formula	symmetry	system	method	remark	result	observed
In₆Se₅S	P3m1	Ga substituting for In (site 2 of 6), 1-in-18 replacement	SevenNet-0+D3(BJ) (machine-learned potential)	-	substitution energy -0.13 eV	-
CaGe2O5	Pbam	Fe substituting for Ge (6-fold site), 1 in 8	r²SCAN	doubtful	net spin moment of the cell 4 μB; largest spin moment on one atom 3.359 μB	-
CaIrGaAl (112̄0) surface	R3m	thickness t = 12.8 Å	BEEF-vdW	-	density of states within about 0.2 eV of the Fermi level 0.473 states/eV per atom	-
PuSb (001) surface	Fm3̄m	thickness t = 12.3 Å	GGA-PBEsol	-	net magnetic moment 2.51 μB per atom	-
Ag₅CuAu₂	Pmm2	-	EAM (force field)	-	transverse speed of sound in a polycrystal 1.668 km/s; elastic Debye temperature 220.2 K	-
BaScCuSe₃ (010) surface	P2₁/m	thickness t = 6.0 Å	r2SCAN+D3(BJ)+SOC	doubtful: it includes the strain energy of another functional's geometry	surface energy 0.86 J/m²	-
BaPt₂P	I4₁/amd	Te substituting for P, 1-in-8 replacement	GGA-PBEsol	-	substitution energy 0.63 eV	-
HfSeH₂	R3m	neutral H vacancy defect (site 1 of 2), 32-site supercell, all Δμ = 0 relative to the elemental phases	N12	doubtful: it includes the strain energy of another functional's geometry	formation energy 0.61 eV	-
Zr₂TaGe₂	P4/mbm	-	BEEF-vdW	-	formation energy -0.69 eV per atom	-
CaAuZn3	C2/c	In substituting for Au, 1 in 6	vdW-DF2	-	density of states within about 0.4 eV of the Fermi level 0.459 states/eV per atom	-
Co₈Al (100) surface	I4/mmm	thickness t = 11.1 Å	r²SCAN	-	work function 4.48 eV	-
TaCoAl₂	P4/mmm	neutral Co vacancy defect, 32-site supercell, all Δμ = 0 relative to the elemental phases	MS1	doubtful: it includes the strain energy of another functional's geometry	formation energy 1.32 eV	-
Fr₂Te₃ (110) surface	Cmc2₁	thickness t = 6.9 Å	r²SCAN	-	electron affinity 2.68 eV	-
La₂In (010) surface	Pnma	thickness t = 5.5 Å	HSE	-	calculated band gap 0.00 eV	-
cristobalite-like GeSe₂	I4̄2d	Re substituting for Ge, 1-in-10 replacement	r²SCAN	doubtful	calculated widest gap near the Fermi level 0.687 eV	undoped GeSe2 (amorphous): optical gap 2.2 eV (optical absorption)
Ga3SiCP2N	Pm	-	HSE	-	calculated band gap 1.27 eV	-
ordered ZnS₀.₃₇₅Te₀.₆₂₅	Pm	Al substituting for Zn (site 6 of 8), 1-in-16 replacement	LDA	-	substitution energy 0.66 eV	-
Hf₃Zr₂N₄	C2/m	C substituting for N (next to 5 Hf and 1 Zr), 8.33% C doping	GGA-PBEsol	-	density of states within about 0.4 eV of the Fermi level 0.381 states/eV per atom	-
HfZr₃WC₅	R3m	Nb substituting for Hf, 1-in-4 replacement	HSE	doubtful: the cells may differ in a second way, such as a distortion that only some of them made, so their differences needn't come from the stated change	density of states within about 0.4 eV of the Fermi level 0.142 states/eV per atom	-
MgFe₆Ge₆	P6/mmm	neutral Ge vacancy defect (site 2 of 3), 39-site supercell, all Δμ = 0 relative to the elemental phases	MACE-MPA-0 (machine-learned potential)	-	formation energy 1.74 eV	-
Ti₂Ga₅ (100) surface	P4/mbm	thickness t = 18.1 Å	v2-sregTM	-	work function 3.94 eV	-
Ba2AgZn7	P-4m2	-	GGA-PBEsol	-	density of states within about 0.4 eV of the Fermi level 0.619 states/eV per atom	-
Cd2Sn3ZnO6	Cm	neutral Cd vacancy (4-fold site), 24-atom cell	r2SCAN+D3(BJ)	-	mean outward shift of the defect site's first shell of neighbours 0.236 Å; largest shift of a host atom 0.648 Å	-
Y4NiRu3Ga	Cm	-	r²SCAN	-	density of states within about 0.4 eV of the Fermi level 0.731 states/eV per atom; energy of mixing from Y4Ni4Ga and Y4Ru4Ga in the C2/m structure -8.919 meV/atom	-